Compound & System & Method & Remark & Result \\
\hline
180° polarization domain wall on (21-30) in wurtzite-structure BeO & kinked IDB*, kink spacing 2½ cells, migrating by kink motion, +2% biaxial strain perpendicular to the polar axis & r2SCAN+rVV10 & not checked against measurements; small changes of the gap are unreliable & calculated band gap (of a single domain, on the supercell's k-mesh) 8.1 eV; calculated band gap (with the walls, on the supercell's k-mesh) 8.0 eV; valence band edge relative to a single domain's 0.06 eV; conduction band edge relative to a single domain's -0.03 eV \\
polar orthorhombic (Pca21) ZrO2 with Ca on 3.12% of the cation sites and compensating vacancies on 1.56% of the O sites & stress-free, one quasi-random Zr31CaO63 cell, lowest unconstrained path found for polarization reversal in 32 formula units & HSE06 on r2SCAN+rVV10 geometries & - & calculated band gap (at the transition state) 5.5 eV \\
wurtzite-type GaN with boron substituted on 4.17% of the cation sites & (0001) film, εxx = εyy = +2%, single SQS cell (Ga46B2N48) & r2SCAN meta-GGA & the same calculation in HSE06 missed its lab check & calculated band gap (counting any defect levels) 2.2 eV \\
ML HfS2 atop polar ML CuInP2S6 & (√3×√3)R30° on (1×1), polar layer strained to fit, with HfS2 on its Cu-free face and its dipole pointing away from that face & optB86b-vdW & not checked against measurements & calculated band gap 1.2 eV \\
polar orthorhombic (Pca21) Hf0.5Zr0.5O2 with Sc on 6.25% of the cation sites and compensating vacancies on 1.56% of the O sites & stress-free, one quasi-random Hf15Zr15Sc2O63 cell, uniform polarization reversal through the tetragonal structure & HSE06 on r2SCAN+rVV10 geometries & - & calculated band gap (at the transition state) 5.5 eV \\
Nd-doped antipolar orthorhombic Pbca Hf0.5Zr0.5O2 with 12.5% Nd on the cation sites and 3.12% charge-compensating O vacancies on the O sites & no applied stress, one SQS realization with cell contents Hf14Zr14Nd4O62 & DFT-LDA & not checked against measurements; 4f levels left out & calculated band gap (counting any defect levels) 3.8 eV \\
anatase-type TiO2 with Hf occupying 3 of the Ti sites in 8 formula units & single SQS, zero stress, space group P2 & DFT (PBEsol) & not checked against measurements & calculated band gap 2.3 eV \\
h-BN-like Al0.75Sc0.25N with 8.33% La substitution on the cation sublattice, layers constrained to be planar & epitaxially strained to the (0001) plane of the wurtzite phase at -1% biaxial strain, single Al32Sc12La4N48 SQS & DFT (PBEsol) & the same calculation in HSE06 missed its lab check & calculated band gap (counting any defect levels) 1.4 eV \\
rutile TiO2 with 1 Be for Ti and 2 interstitial H in 16 formula units & lowest arrangement found, stress-free, space group P1 & DD-PBE0 on r2SCAN+rVV10 geometries & not checked against measurements; the rutile cell is partly reconstructed; the rutile cell can't hold a distortion that may lower it & calculated band gap 3.3 eV \\
rutile TiO2–SnO2 with (100) superlattice ordering & layer thicknesses of 3 and 3 cation planes, stress-free P2 structure & DD-PBE0 on r2SCAN+rVV10 geometries & not checked against measurements & calculated band gap 3.7 eV \\
Hf0.5Zr0.5O2:Sc (Pca2₁, 6.25% cation-site substitution, 1.56% of O sites vacant for charge balance) & (001) film, εxx = εyy = -1%, single SQS cell (Hf15Zr15Sc2O63) & r2SCAN meta-GGA & not checked against measurements & calculated band gap (counting any defect levels) 4.0 eV \\
monoclinic (P21/c) HfO2 with Lu on 12.5% of the cation sites and Ta on 12.5% of the cation sites & stress-free, one quasi-random Hf24Lu4Ta4O64 cell & DFT (PBEsol) & not checked against measurements & calculated band gap (counting any defect levels) 3.3 eV \\
tetragonal polymorph of ZrO2 (P42/nmc) with 12.5% of its cation sites taken by Y and 12.5% by Nb & no applied stress, one SQS realization with cell contents Zr24Y4Nb4O64 & DFT (PBEsol) & not checked against measurements & calculated band gap (counting any defect levels) 3.3 eV \\
(Li, Si)-codoped w-GaN with Li on 2.08% and Si on 4.17% of cation sites & no applied stress, one SQS realization with cell contents Ga45Si2LiN48 & DFT-LDA & the same calculation in HSE06 missed its lab check & calculated band gap (counting any defect levels) 1.7 eV \\
the 180° domain wall on (100) in tetragonal KNbO3 & at -1% biaxial strain across the polar axis & r2SCAN+rVV10 & not checked against measurements & calculated band gap (of a single domain, on the supercell's k-mesh) 2.1 eV; calculated band gap (with the walls, on the supercell's k-mesh) 2.1 eV; valence band edge relative to a single domain's 0.00 eV; conduction band edge relative to a single domain's -0.01 eV \\
Pca2₁ ZrO2 with Ce on 12.5% of cation sites, the dopants filling neighbouring cation planes one after another along a & Zr28Ce4O64 cell at zero stress, most favorable ferroelectric switching path found without constraints in 32 formula units & HSE06 on r2SCAN+rVV10 geometries & - & calculated band gap (at the transition state) 4.0 eV \\
a 4-layer stack of MoSe2 in AbA CaC AcA CaC stacking & sites lettered from the bottom, anions in capitals & HSE06 on r2SCAN+rVV10 geometries & not checked against measurements & calculated band gap 1.5 eV \\
tetragonal (P42/nmc) ZrO2 with Ge on 12.5% of the cation sites, with the dopants filling adjacent cation planes in turn, normal to the polar phase's b axis & stress-free, Zr28Ge4O64 cell & HSE06 on r2SCAN+rVV10 geometries & not checked against measurements & calculated band gap (counting any defect levels) 5.6 eV \\
cubic zinc-blende GaN with 66.7% of the cations substituted by Sc & no applied stress, one SQS realization with cell contents Sc32Ga16N48 & HSE06 on r2SCAN+rVV10 geometries & this method missed its lab check & calculated band gap (counting any defect levels) 3.7 eV \\
monoclinic ZrO2, space group P21/c, with Ge substituted on 18.8% of the cation sublattice & no applied stress, one SQS realization with cell contents Zr26Ge6O64 & HSE06 hybrid DFT & not checked against measurements; the monoclinic phase is strongly distorted & calculated band gap (counting any defect levels) 5.3 eV \\
monoclinic (P21/c) HfO2 with Er on 18.8% of the cation sites and compensating vacancies on 4.69% of the O sites & stress-free, one quasi-random Hf26Er6O61 cell & HSE06 on r2SCAN+rVV10 geometries & not checked against measurements; 4f levels left out & calculated band gap (counting any defect levels) 5.4 eV \\
a (110) superlattice of perovskite SrTiO3 and SrZrO3 & 1 and 1 cation planes in turn, stress-free, space group P21 & DD-PBE0 on r2SCAN+rVV10 geometries & not checked against measurements & calculated band gap 4.7 eV \\
Hf0.5Zr0.5O2:Al (Pca2₁, 6.25% cation-site substitution, 1.56% of O sites vacant for charge balance) & (001) film, εxx = εyy = +2%, single SQS cell (Hf15Zr15Al2O63) & HSE06 on r2SCAN+rVV10 geometries & not checked against measurements & calculated band gap (counting any defect levels) 5.0 eV \\
Ti-doped Pbcn Hf0.5Zr0.5O2 (3.12 cat.% Ti) & no applied stress, one SQS realization with cell contents Zr16Hf15TiO64 & HSE06 on r2SCAN+rVV10 geometries & not checked against measurements & calculated band gap (counting any defect levels) 5.3 eV \\
O-deficient, Ni-doped monoclinic HfO2 (P21/c), 6.25% of cation sites holding Ni and 3.12% of O sites empty for charge neutrality & no applied stress, one SQS realization with cell contents Hf30Ni2O62 & HSE06 on r2SCAN+rVV10 geometries & not checked against measurements & calculated band gap (counting any defect levels) 4.4 eV \\
antipolar orthorhombic (Pbca) Hf0.5Zr0.5O2 with Mg on 3.12% of the cation sites and compensating vacancies on 1.56% of the O sites & clamped to the polar phase's (001) plane at -2% biaxial strain, in its own lowest orientation, one quasi-random Zr16Hf15MgO63 cell & HSE06 on r2SCAN+rVV10 geometries & not checked against measurements & calculated band gap (counting any defect levels) 5.5 eV \\
a stack of MoSe2, WSe2 and WSe2 (bottom to top) in AbA BcB CaC stacking & sites lettered from the bottom, anions in capitals, strained to a common lattice & optB86b-vdW & not checked against measurements & calculated band gap 1.1 eV \\
Hf0.5Zr0.5O2:Sr (Pca2₁, 3.12% cation-site substitution, 1.56% of O sites vacant for charge balance) & (111) film, εxx = εyy = +1%, single SQS cell (Zr16Hf15SrO63) & HSE06 on r2SCAN+rVV10 geometries & not checked against measurements & calculated band gap (counting any defect levels) 5.2 eV \\
rutile TiO2 & (001) film at +2% biaxial strain, space group I-4 & DFT (PBEsol) & not checked against measurements & calculated band gap 2.0 eV \\
tetragonal (P42/nmc) HfO2:Y with Y at a cation-site fraction of 6.25% and compensating V_O at an O-site fraction of 1.56% & no applied stress, one SQS realization with cell contents Hf30Y2O63 & r2SCAN meta-GGA & not checked against measurements; the tetragonal cell has distorted in this method & calculated band gap (counting any defect levels) 5.0 eV \\
anatase-type TiO2 with Sn occupying 1 of the Ti sites in 8 formula units & film orientation: (101), biaxial strain: +2%, space group: Cm, No. 8 & HSE06 on r2SCAN+rVV10 geometries & not checked against measurements & calculated band gap 3.8 eV \\
layered hexagonal (held flat) Al0.83Sc0.17N with compensating vacancies on 2.08% of the cation sites and compensating vacancies on 2.08% of the N sites & no applied stress, one SQS realization with cell contents Al39Sc8N47 & r2SCAN meta-GGA & the same calculation in HSE06 missed its lab check & calculated band gap (counting any defect levels) 1.6 eV \\